Calculated properties

| compound | space group | case | functional | remark | substitution energy E_sub [eV] |
|---|---|---|---|---|---|
| Pd3Ag13 | Amm2 | Zn substituting for Pd (next to 11 Ag and 1 Pd), 1 in 6 | HSE06 hybrid DFT | doubtful: it includes the strain energy of another functional's geometry | 0.36 |
| CdSnGePAs | P1 | Te substituting for As, 1 in 7 | PET-OMat-S (machine-learned potential) | - | 0.07 |
| indium antimonide | - | S at the Sb position (S_{Sb}), site fraction 1/16 | vdW-DF3-opt1 | - | -0.60 |
| Cd3S4Zn | R3m | Hg at the Zn position (Hg_{Zn}), site fraction 1/4 | r2SCAN+SOC | - | 1.23 |